Relaxed structures from a DFT study of the aqueous cleavage of the Si-C bond of SiF3-CH2F (a cluster model of a low-k film, as made or after a plasma) by water; 3 further explicit waters

They can include metastable forms and fragments. Learned potentials proposed many of the starting structures.

The reactants' complex (1 C, 4 F, 10 H, 4 O and 1 Si atoms, singlet), relaxed in B3LYP-D4 in a continuum of water:
20
pbc="F F F"
F 1.445 0.182 1.387
Si 1.722 -0.801 0.162
F 2.344 -2.17 0.701
F 2.999 -0.115 -0.535
C 0.417 -0.93 -1.17
F 0.897 -0.41 -2.394
O -0.298 -1.832 1.303
O -0.878 2.411 0.482
O -2.294 0.126 1.077
O 0.964 2.493 -1.58
H 0.135 -1.98 -1.339
H -0.483 -0.364 -0.893
H -0.102 -1.957 2.246
H 0.878 1.69 -2.116
H -1.538 3.114 0.39
H -1.401 1.592 0.669
H -1.646 -0.611 1.151
H -2.88 -0.131 0.349
H 0.279 2.405 -0.877
H -0.563 -2.711 0.987

The products' complex (1 C, 4 F, 10 H, 4 O and 1 Si atoms, singlet), relaxed in B3LYP-D4 in a continuum of water:
20
pbc="F F F"
F 0.299 1.311 -0.707
Si 0.332 0.474 -2.169
F 0.281 1.897 -2.982
F 0.329 -0.352 -3.66
C -0.82 1.453 2.699
F -1.758 0.401 2.502
O -1.106 -0.294 -1.712
O 1.803 -0.201 -1.729
O -1.004 -1.38 0.615
O 1.512 -1.515 0.68
H -0.917 1.786 3.74
H 0.181 1.049 2.501
H -1.458 -0.913 -2.371
H -1.333 -0.756 1.305
H 1.897 -1.001 1.408
H 2.182 -0.796 -2.394
H 0.039 -1.462 0.727
H -1.141 -0.932 -0.301
H 1.752 -1.026 -0.148
H -1.07 2.257 1.996

An intermediate (1 C, 4 F, 10 H, 4 O and 1 Si atoms, singlet), relaxed in B3LYP-D4 in a continuum of water:
20
pbc="F F F"
F 2.782 -1.3 -0.997
Si 1.674 -0.653 0.032
F 0.728 -0.21 -1.328
F 2.65 -1.146 1.352
C 1.842 1.13 0.649
F 0.968 2.076 0.028
O -1.742 -0.849 -2.318
O 0.406 -1.641 0.554
O -1.722 1.668 0.789
O -2.013 -0.821 0.238
H 1.63 1.179 1.727
H 2.867 1.502 0.491
H -0.802 -0.593 -2.206
H -2.154 -0.12 -2.808
H 0.584 -2.122 1.377
H -1.945 0.173 0.5
H -1.797 1.88 1.733
H -0.8 1.888 0.546
H -2.072 -0.833 -0.784
H -1.084 -1.206 0.426

An intermediate (1 C, 4 F, 10 H, 4 O and 1 Si atoms, singlet), relaxed in B3LYP-D4 in a continuum of water:
20
pbc="F F F"
F -1.077 1.58 1.764
Si 0.346 1.814 0.89
F 1.788 1.868 -0.011
F 1.193 2.017 2.278
C -0.271 3.32 -0.068
F -1.541 3.811 0.321
O -0.303 -3.256 -0.994
O 0.159 0.197 0.315
O 1.529 -1.201 -1.279
O -1.685 -1.495 0.631
H -0.332 3.077 -1.141
H 0.444 4.152 0.04
H -0.754 -3.539 -1.807
H 0.015 -4.078 -0.587
H -0.638 -0.43 0.532
H -1.773 -1.841 1.533
H 2.403 -1.459 -0.944
H 0.977 -2.019 -1.243
H -1.286 -2.227 0.1
H 0.806 -0.292 -0.331

The products' complex (1 C, 4 F, 10 H, 4 O and 1 Si atoms, singlet), relaxed in B3LYP-D4 in a continuum of water:
20
pbc="F F F"
F 0.709 3.286 -1.303
Si 0.992 1.856 -0.495
F 2.46 2.345 0.001
F 0.977 1.019 -1.891
C -2.094 -0.886 -0.694
F -1.561 -2.17 -0.972
O -0.306 2.069 0.482
O 1.386 0.188 0.314
O -0.194 0.051 2.444
O 1.252 -2.055 -0.992
H -1.681 -0.183 -1.429
H -3.187 -0.954 -0.782
H -0.476 1.415 1.189
H -1.795 -0.61 0.324
H 1.345 -0.659 -0.245
H 0.928 -0.003 1.177
H -0.787 -0.713 2.526
H 0.125 0.239 3.342
H 0.297 -2.223 -1.105
H 1.61 -2.011 -1.892

An intermediate (1 C, 4 F, 10 H, 4 O and 1 Si atoms, singlet), relaxed in B3LYP-D4 in a continuum of water:
20
pbc="F F F"
F -1.014 1.457 0.433
Si 0.323 1.295 -0.562
F 1.214 2.41 0.331
F -0.272 2.415 -1.66
C 1.887 0.819 -1.582
F 1.704 -0.337 -2.424
O -0.672 -0.084 -1.397
O 0.869 -0.124 0.738
O -0.97 -0.993 2.473
O -2.266 -1.487 0.07
H 2.747 0.582 -0.939
H 2.175 1.636 -2.26
H -0.118 -0.667 -1.948
H -1.299 -0.663 -0.836
H 0.209 -0.391 1.438
H 1.711 0.049 1.19
H -0.694 -1.723 3.051
H -1.394 -0.344 3.057
H -2.256 -2.432 -0.148
H -1.885 -1.42 0.976
